Computed values

compound	symmetry	system	theory	remark	result
bare Cu(111) surface	-	C atom (bonded to 3 H and N; one of 2 alike) of intact adsorbed 1,3-dimethylimidazol-2-ylidene, at a coverage of 1.14/nm²	r²SCAN on r²SCAN+rVV10 geometries	the hole is probably overscreened in this small cell	Bader charge of C (with the core hole, counting its charge) -0.79 e; adsorbate's gain of Bader electrons with the core hole (which overstates the charge transfer) 0.48
the aqueous cleavage of the Si-N bond of Si(NH2)3-NHSi(OH)3 (a cluster model of silicon nitride) by OH⁻	-	3 further explicit waters, etchant at 1 mol/L, associative path	LC-ωPBE-D3(BJ)/SMD//B3LYP-D4	this method missed its lab check; the change with temperature is unreliable; ωB97M-V's Si-N barriers are far below those from measured etch rates	log10 of the Eyring rate per bond in s⁻¹ (80 °C, 1 mol/L of etchant) 3.4
reaction AlH* → Al* + H* on Al-terminated θ-CuAl2(001)	-	-	harmonic transition-state theory on optB88-vdW//rev-vdW-DF2	the same calculation in rev-vdW-DF2 missed its lab check on barriers	log10 of the forward rate constant in s⁻¹ (200 °C) 9.1; log10 of the forward rate constant in s⁻¹ (300 °C) 9.8; log10 of the forward rate constant in s⁻¹ (400 °C) 10.4; log10 of the backward rate constant in s⁻¹ (300 °C, per site at unit coverages) 9.6
H interstitial in amorphous In-Ga-Zn-O (In:Ga:Zn = 1:1:4)	-	average over samples	r²SCAN + transition-state theory	a learned potential made the glass; the activation energy is too high, to judge by measurements	activation energy of the defect's diffusivity (charge +1, 100 to 400 °C) 1.10 eV
substitutional Mg at the Ir site 0.3 Å below the Al/Ir-terminated IrAl(110) surface	-	-	BEEF-vdW on rescaled rev-vdW-DF2 geometries	the same calculation in rev-vdW-DF2 missed its lab check on pure metals	substitution energy (Mg taken from solid Mg, Ir returned to solid Ir) 0.39 eV; segregation energy (from the like site 4.4 Å deep, negative if this site is favored) -1.56 eV
4H-CSi	-	F-for-C substitution, 4H, q = +1, C site (4 × Si at 1.89 Å)	DFT-r2SCAN	-	Bader charge of Si (mean over 2 atoms 1.8 Å from the defect's centre) 2.79 e; Bader charge of Si (mean over 2 atoms 2.6 Å from the defect's centre) 2.05 e; Bader charge of C (mean over 4 atoms 2.6 Å from the defect's centre) -2.75 e; Bader charge of Si (mean over 2 atoms 2.9 Å from the defect's centre) 2.74 e; Bader charge of C (mean over 3 atoms 3.1 Å from the defect's centre) -2.69 e; Bader charge of C (one atom 3.2 Å from the defect's centre) -2.71 e
HfO₄Zr	Pc	interstitial Br diffusion, an ordered alloy, path: the lowest for long-range travel along one line, charge +1	DFT-HSE06	not checked against measurements	migration barrier 1.25 eV
gaseous Mo(OH)3	-	name: trihydroxomolybdenum	PBE0-D3(BJ)//ωB97X-D3(BJ)	not checked against measurements; a ground state's spin is unsure	adiabatic ionization energy 7.50 eV
amorphous InGaZnO₄ generated with a cooling rate of 270 K/ps	-	O atom (bonded to 2 Ga and 1 Zn at 1.86 to 2.10 Å), quenched structure 8, no defects	HSE06 on r²SCAN geometries	such values missed their lab check; a learned potential made the glass; the sign means little, as η is near 1	quadrupole coupling C_Q of ¹⁷O 2.76 MHz
Ni₂Si	Pnma	interstitial Si	PBEsol + defect scattering theory	not checked against measurements; may not be converged with the cell's size; a host atom left its site as it relaxed; may depend on the cell's size	residual resistivity in the dilute limit (averaged over directions) 29.9 μΩ cm per at.%
InP	-	Ge-for-P substitution, ground-state configuration in each charge state	DD-r²SCAN	-	relaxation volume (charge 0) 7.2 Å³; slope of the formation energy with tensile biaxial strain in the (001) plane (charge 0) -29 meV/%; slope of the formation energy with tensile strain under uniaxial stress along [110] (charge 0, minimum over orientations) -32 meV/%; slope of the formation energy with tensile strain under uniaxial stress along [110] (charge 0, maximum over orientations) 3 meV/%
short-circuited ZrB₂(0001)/HfO₂(001)/ZrB₂(0001) capacitor with a polar Pca2_1 film and B-terminated electrodes	-	film: 8 cation layers, single domain, electrodes: AlB₂-type ZrB₂ strained to film, interfaces: abrupt, polarization reference: cubic fluorite	RPBE on r²SCAN+rVV10 geometries	the same calculation in HSE06 missed its lab check	electron barrier (interface that the polarization points away from) 2.28 eV; electron barrier (interface that the polarization points toward) 2.99 eV; hole barrier (interface that the polarization points away from) 2.39 eV; hole barrier (interface that the polarization points toward) 1.68 eV
gas-phase reaction Ni(OH)⁺ → Ni + OH⁺	-	-	ωB97M-V//ωB97X-D3(BJ)	not checked against measurements; the double hybrid and the other functionals disagree	dissociation energy at 0 K 8.06 eV
gas-phase reaction Si(CH3)3(OCH3) + cyclo[OSiH2OSiH2] → Si(CH3)3(OSiH2OSiH2OCH3)	-	second reactant: a molecular model of a siloxane ring of two Si; surface modeled: silica	r²SCAN-D4//ωB97X-D3(BJ)	not checked against measurements	reaction enthalpy at 298 K -155.2 kJ/mol
gas-phase dissociation Ru(EtCp)Et(CO)⁺ → Ru(EtCp)Et⁺ + CO	-	-	ωB97M-V//ωB97X-D3(BJ)	not checked against measurements	dissociation energy at 0 K 1.52 eV
O interstitial in amorphous In-Ga-Zn-O (In:Ga:Zn = 3:1:1)	-	at a site where it rests at charge 0 as a peroxide ion, with O bonded to Zn at 1.97 Å, Ga at 2.04 Å, and O bonded to In at 2.09 Å, In at 2.19 Å, Fermi level at the conduction band minimum, against ½O2	DFT-HSE06	a learned potential made the glass; not checked against measurements, and a related check on crystals missed; a single hole may be bound too weakly; one site in one model	formation energy (charge -1) 1.00 eV
CH₃Br adsorbed on the Mo/N-terminated (001) surface of β-Mo₂N	-	-	rev-vdW-DF2	-	zero-point energy change on adsorption 0.01 eV; net Bader charge on the adsorbate -0.07 e; work function change on adsorption (one adsorbate per 1.08 nm²) -0.51 eV; highest harmonic wavenumber of the adsorbate 3099 cm-1
gaseous 4-MeC6H4NH2	-	name: 4-methylaniline	ωB97X-D3(BJ)	-	N-H bond length 1.008 Å; N-C bond length 1.402 Å; shortest C-C bond length 1.393 Å; longest C-C bond length 1.511 Å; shortest C-H bond length 1.095 Å; longest C-H bond length 1.104 Å
Si(110):H (1 H per top Si)	-	etch step (*Si)SiF3 + HF(g) → *SiH + SiF4(g) (HF breaking the last Si-Si back bond; once the site has reacted with 2 HF), cell area 1.25 nm²	rev-vdW-DF2//r²SCAN+rVV10	r2SCAN+rVV10 missed its lab check on barriers	activation barrier (from the adsorbed state) 1.56 eV; transition-state energy (relative to the separated reactants) 1.36 eV
free-standing (110) slab of tetragonal (P42/nmc) HfO₂ with 8 cation layers	-	indexed in a 3.6 × 3.6 × 5.2 Å basis, double-sided H₂O adsorption, 2 per side per 26 Å² cell	r²SCAN+rVV10	not checked against measurements	energy of the crystal that it was cut from relative to the bulk monoclinic (P21/c) phase 127.8 meV per cation
α-AlF3(01-12) at its fivefold site	-	reaction Al* + F* + CH4(g) → Al(CH3)* + HF(g) at a top Al atom (originally bonded to 5 F), 1.92 nm² cell	HSE06-D3(BJ)//r²SCAN+rVV10	not checked against measurements; a state may be metastable	reaction energy of the ligand's uptake 2.76 eV
NNi₃	P6₃22	-	rev-vdW-DF2	-	highest phonon frequency, without LO-TO splitting 612 cm-1; zero-point energy 0.052 eV/atom; vibrational entropy at 298 K per mole of formula units 97.5 J/(mol K)
aqueous [Hf(C5H7O2)(OH)3(H2O)]	-	distorted octahedral, singlet, ligand bound by 2 carbonyl O; ligand, in any protonation state: acetylacetonate	B3LYP-D4/C-PCM with no outer waters	-	bond length from Hf to the ligand's carbonyl O 2.173 Å; shortest bond length from Hf to hydroxide 2.015 Å; longest bond length from Hf to hydroxide 2.021 Å; bond length from Hf to water 2.355 Å
dried amorphous SiO2, with strained, exposed Si and 1.4 free OH per nm²	-	reaction Si2H6 → SiH2(SiH3)* + H* (opening one of the surface's Si-O bonds), 1.45 nm² cell, gas at 10 Pa	transition-state theory on HSE06-D3(BJ)//r²SCAN+rVV10	r2SCAN+rVV10 missed its lab check on sticking probabilities; a lower, reacted state exists; one patch of a glass that a learned potential made; the product can fall back, so it assumes a further step that takes 1 s; the slab has a lower form	log10 of the net rate per site in s⁻¹, ignoring competing reactions (150 °C) 1.1; log10 of the net rate per site in s⁻¹, ignoring competing reactions (250 °C) 0.8; log10 of the net rate per site in s⁻¹, ignoring competing reactions (350 °C) 0.5; log10 of the net rate per site in s⁻¹, ignoring competing reactions (450 °C) -0.7
gas-phase dissociative ionization e⁻ + SiMe2Br2 → SiMeBr2 + CH3⁺ + 2 e⁻	-	-	PBE0-D3(BJ)//ωB97X-D3(BJ)	not checked against measurements	thermochemical threshold energy at 0 K 13.74 eV
amorphous mixed oxide of indium, gallium and zinc in the atomic proportions 4:1:1	-	In atom (bonded to 6 O; 3.44 Å from the defect) at interstitial H (charge -1; as a hydroxyl; nearest metals Zn at 2.3 Å, Ga at 2.5 Å, In at 2.5 Å, Zn at 2.7 Å and Ga at 2.8 Å)	DFT-r2SCAN	not checked against measurements; a learned potential made the glass; it may ionize in a larger cell; metals trap two of the electrons, and in HSE06 such forms are almost never as stable as charge +1; without the cell's charged background, about 0.2 eV higher per unit of positive charge; with the core hole its sign may differ	initial-state In 1s binding-energy shift (relative to its element's mean in the defect-free film) -0.14 eV; initial-state In 1s binding-energy shift (relative to the same atom without the defect) 0.13 eV
La-substituted wurtzite GaN (16.7% cation-site substitution)	-	(0001) layer biaxially strained by +1%, one Ga₄₀La₈N₄₈ quasirandom cell, no configurational averaging	DFT (LDA)	not checked against measurements	electromechanical coupling kt² 3.5 %
clean TiN(100) surface	-	reaction [C5H7O2]* + Ru(PhEt)(Et-chd) → [C5H7O2]Ru(PhEt)* + Et-chd (Ru(PhEt)(Et-chd) = (1-ethyl-1,4-cyclohexadiene)(ethylbenzene)ruthenium) at a full inhibitor layer of acetylacetone (enol) (bound by Hacac → C5H7O2* + ½ H2; 3.4 per nm²), 1.78 nm² periodic slab, gas held at 10 Pa	transition-state theory on r²SCAN+rVV10	not checked against measurements; from a constrained structure, not a true saddle; the final products' energy is unknown; with estimated vibrations	log10 of the net rate per site in s⁻¹, ignoring competing reactions (150 °C) -55.2; log10 of the net rate per site in s⁻¹, ignoring competing reactions (250 °C) -44.9; log10 of the net rate per site in s⁻¹, ignoring competing reactions (350 °C) -37.9
gas-phase ion-pair formation e⁻ + ZnMe(NMe2) → Zn(NMe2)⁺ + CH3⁻ + e⁻	-	-	B2GP-PLYP-D3(BJ)//ωB97X-D3(BJ)	not checked against measurements	thermochemical threshold energy at 0 K 10.46 eV
gas-phase dissociative ionization e⁻ + CHF=CF → CHF + CF⁺ + 2 e⁻	-	parent molecule: 1,2-difluorovinyl radical	ωB97M-V//ωB97X-D3(BJ)	not checked against measurements	thermochemical threshold energy at 0 K 13.44 eV
pristine W(110) surface	-	etch step XeF2(g) → F (on 1 W) + XeF (on 3 W) (XeF2 breaking its Xe-F bond), 1.13 nm² supercell	RPBE//r²SCAN+rVV10	not checked against measurements	reaction energy (from the separated reactants to the product) -2.58 eV
hydrogenated a-SiC containing 42 atom % H (Si₄₀C₄₄H₆₀ supercell)	-	reaction Si-H + HCl → Si-Cl + H2 of one molecule with one Si-H bond, attack at Si bearing 1 H and 3 C, leaving H attached to 1 Si, at one 1.49 Å bond selected for a low-energy TS	r²SCAN on r²SCAN+rVV10 geometries	not checked against measurements; the glass is a bond-switching model	energy of the molecule beside the bond before it reacts (relative to the free gas and the empty glass) 0.10 eV